DFT results

Er₃Si₅/Si (001) contact, with interfacial Ge by r2SCAN → interface energy per unit area 0.90 J/m2
NiAs on ZnO(0001) by r2SCAN → interface energy per unit area 1.30 J/m2